Task: estimate the r²SCAN result for Ca7IrN6 (Ibam, No. 72).
Answer: volume 16 Å³/atom